DFT results

According to r2SCAN+rVV10, the (110) surface plane of NbFeIrAl (F-43m, no. 216) (4.3 Å film) (remark: doubtful: it includes the strain energy of another functional's geometry) has a surface energy σ of 2.40 J/m². At the r2SCAN level, the (100) surface plane of LaNbPO (P4/nmm, no. 129) (10.0 Å film) shows a surface energy σ of 1.49 J/m². According to r2SCAN, the (10-11) surface plane of BaAl2Ti2O8 (P-3, no. 147) (4.1 Å film) has a surface energy σ of 0.86 J/m². At the N12 level, the (100) surface plane of CaPt3Si (I4mm, no. 107) (8.0 Å film) (remark: doubtful: it includes the strain energy of another functional's geometry) shows a surface energy σ of 1.41 J/m². According to HSE06, the (10-10) surface of KRhSe2 (P-3m1) (6.6 Å film) has a surface energy σ of 0.56 J/m². According to PET-OMAD-S (machine-learned potential), the (010) surface plane of Cs2Al2P2S (C2/m, no. 12) (7.9 Å film) has a surface energy σ of 0.45 J/m². At the HSE06 level, the (11-20) surface plane of MnFeNi2 (R3m, no. 160) (3.7 Å film) (remark: doubtful: it includes the strain energy of another functional's geometry) shows a surface energy σ of 0.86 J/m². According to r2SCAN, the (110) surface plane of Fr2KYBr6 (Fm-3m, no. 225) (16.5 Å film) has a surface energy σ of 0.15 J/m². According to PBEsol, the (010) surface of NbCrTe5 (P21/m) (7.6 Å film) has a surface energy σ of 0.70 J/m². According to r2SCAN, the (100) surface of TiTa8 (I4/mmm) (19.6 Å film) has a surface energy σ of 2.70 J/m². According to PBEsol, the (010) surface plane of Cd5Se3Te2 (R3m, no. 160) (8.8 Å film) has a surface energy σ of 0.27 J/m². According to PBEsol, the (010) surface of α-PbO2 (Pbcn) (8.9 Å film) has a surface energy σ of 0.98 J/m². According to r2SCAN+SOC, the (100) surface plane of Cs2SnCl4Br2 (I4/mmm, no. 139) (15.0 Å film) (remark: doubtful: it includes the strain energy of another functional's geometry) has a surface energy σ of 0.11 J/m². According to HSE06, the (010) surface of TiNbMoCo (Imm2) (8.5 Å film) (remark: doubtful: it includes the strain energy of another functional's geometry) has a surface energy σ of 2.45 J/m². At the HSE06 level, the (100) surface of BaZn3Ga (I4mm) (9.0 Å film) (remark: doubtful: it includes the strain energy of another functional's geometry) shows a surface energy σ of 0.72 J/m². At the HSE06 level, the (110) surface plane of Mg3Sc4Ru (P4/mmm, no. 123) (9.1 Å film) (remark: doubtful: it includes the strain energy of another functional's geometry) shows a surface energy σ of 1.34 J/m².